DFT results

| compound | symmetry | theory | remark | result |
|---|---|---|---|---|
| Ac2CuO4 | I4/mmm | hybrid DFT (HSE06) | - | HSE06 maximum zone-center phonon frequency without the non-analytical term correction 641 cm⁻¹; HSE06 differential Raman cross section per unit volume of the most intense peak above 50 cm⁻¹ 44.2 10⁻⁹ per cm and steradian; HSE06 differential Raman cross section per unit volume summed over all non-LO lines above 50 cm⁻¹ 75.0 10⁻⁹ per cm and steradian; integrated intensity of the strongest Raman mode normalized to the total spectral area, calculated with HSE06 59 %; frequency of the highest-intensity Raman-active mode at the HSE06 level 204 cm⁻¹ |
| Er2NiH6 | I4/mmm | DFT (r2SCAN) | 4f levels left out | computed energy band gap 0.0 eV |
| Cu2CdP8 | P1 | r2SCAN+rVV10 | - | lattice contribution to the thermal conductivity along a at room temperature (Boltzmann transport, r2SCAN functional) 2.35 W/m-K; r2SCAN lattice thermal conductivity κ_L in the b direction at room temperature from the phonon Boltzmann equation 2.37 W/m-K; phonon thermal conductivity along the c axis at room temperature from r2SCAN Boltzmann transport calculations 2.12 W/m-K; phonon mean free path at 50% cumulative lattice thermal conductivity at room temperature (BTE, r2SCAN) 75.1 nm; Tr(κ_L)/3 of the isotopically pure material at room temperature (BTE, r2SCAN functional) 2.26 W/m-K; four-phonon (4ph) share of scattering among the phonons responsible for heat transport at room temperature from the Peierls–Boltzmann equation in r2SCAN 12.3 % |
| CuAgP4 | P21 | DFT (r2SCAN) | - | average volume per atom 17 Å³ per atom |